Computed values

With r2SCAN with independent particles and HSE06's gap, where absorption reaches 1 per μm, we obtain for tetragonal Ca1 Cl6 Mg1 Rb2 (space group I4/m, No. 87) (gap: HSE06, wavelength: 589, thickness: 500) an optical absorption edge taken at α = 1 μm⁻¹ of 7.01 eV.